Computed values

r2SCAN+rVV10 gives Rb2MnP2S6 (P21/c) a net spin moment of 0.00 μB per atom.

r2SCAN+U predicts that FeTiF6 (P-1) has a mean atomic volume of 13.5 Å³/atom.